DFT results

## YBi2O4Br [P4/mmm]
r2SCAN meta-GGA results
Br NQCC (absolute value): 30.3 MHz
highest Br NQR frequency: 15.2 MHz

## YbFeRhGe2 [I-4m2]
r2SCAN meta-GGA results
Ge NQCC (absolute value): 27.0 MHz
highest Ge NQR frequency: 4.26 MHz

## BaMgAgGe2 [I-4m2]
r2SCAN meta-GGA results
Ge NQCC (absolute value): 37.2 MHz
highest Ge NQR frequency: 5.88 MHz

## MgRu2Al10 [Cmcm]
r2SCAN meta-GGA results
Ru NQCC (absolute value): 23.2 MHz
highest Ru NQR frequency: 6.51 MHz

## CaGaP [Pnma]
r2SCAN meta-GGA results
Ga NQCC (absolute value): 29.1 MHz
highest Ga NQR frequency: 15.2 MHz
main component Vzz of the EFG tensor at P: 7.20 ×10²¹ V/m²
EFG asymmetry parameter η at the P site: 0.35

## MnIn2SnCl6 [R-3]
r²SCAN+U+rVV10 results
In NQCC (absolute value): 11.9 MHz
highest In NQR frequency: 1.98 MHz
main component Vzz of the EFG tensor at Sn: 3.61 ×10²¹ V/m²
EFG asymmetry parameter η at the Sn site: 0.04
main component Vzz of the EFG tensor at Cl: 7.65 ×10²¹ V/m²
EFG asymmetry parameter η at the Cl site: 0.06

## BaHf2CuP4 [Cmcm]
r2SCAN meta-GGA results
Hf NQCC (absolute value): 191 MHz
highest Hf NQR frequency: 40.4 MHz
main component Vzz of the EFG tensor at Cu: -2.34 ×10²¹ V/m²
EFG asymmetry parameter η at the Cu site: 0.76
Cu NQCC (absolute value): 12.4 MHz
highest Cu NQR frequency: 6.79 MHz

## Cs2Li2VTe4 [C222]
r²SCAN+rVV10 results
V NQCC (absolute value): 7.21 MHz
highest V NQR frequency: 1.54 MHz
main component Vzz of the EFG tensor at Te: -6.72 ×10²¹ V/m²
EFG asymmetry parameter η at the Te site: 0.96

## Ca5MgGa2 [I4/mcm]
r2SCAN meta-GGA results
Ga NQCC (absolute value): 17.4 MHz
highest Ga NQR frequency: 9.32 MHz

## La2Ni4BiAs3 [P-4m2]
r2SCAN meta-GGA results
Bi NQCC (absolute value): 560 MHz
highest Bi NQR frequency: 93.4 MHz

## KGeAs [P6_3mc]
r²SCAN+rVV10 results
Ge NQCC (absolute value): 48.5 MHz
highest Ge NQR frequency: 8.08 MHz
main component Vzz of the EFG tensor at As: -10.8 ×10²¹ V/m²
EFG asymmetry parameter η at the As site: 0.00
As NQCC (absolute value): 81.1 MHz
highest As NQR frequency: 40.5 MHz

## KHgIBr2 [P2_1/m]
r²SCAN+rVV10 results
I NQCC (absolute value): 1022 MHz
highest I NQR frequency: 306 MHz

## TiTaB [Cmcm]
r2SCAN meta-GGA results
Ta NQCC (absolute value): 263 MHz
highest Ta NQR frequency: 53.5 MHz
main component Vzz of the EFG tensor at B: 0.03 ×10²¹ V/m²

## Tl2CaInCl5 [Cmc2_1]
r²SCAN+rVV10 results
In NQCC (absolute value): 84.6 MHz
highest In NQR frequency: 13.2 MHz

## RbCaSbBr6 [P312]
r²SCAN+rVV10 results
Ca NQCC (absolute value): 0.174 MHz
highest Ca NQR frequency: 0.037 MHz
main component Vzz of the EFG tensor at Sb: -0.47 ×10²¹ V/m²
EFG asymmetry parameter η at the Sb site: 0.00
Sb NQCC (absolute value): 6.23 MHz
highest Sb NQR frequency: 1.87 MHz

## RbCuThSe3 [Cmcm]
r²SCAN+rVV10 results
Cu NQCC (absolute value): 1.70 MHz
highest Cu NQR frequency: 0.974 MHz
main component Vzz of the EFG tensor at Th: -8.50 ×10²¹ V/m²
EFG asymmetry parameter η at the Th site: 0.88
Th NQCC (absolute value): 639 MHz
highest Th NQR frequency: 172 MHz